1. orthorhombic SrCaAuAl [Amm2], neutral Ca interstitial, 24 atoms per supercell, pure elements as reference: HSE06 (remark: doubtful: it includes the strain energy of another functional's geometry) defect formation enthalpy ΔHf 1.66 eV
2. orthorhombic Sc2Hf2BiAs [Imma]: HSE06 density of states N(E) averaged over approximately EF ± 0.4 eV 0.565 states/eV per atom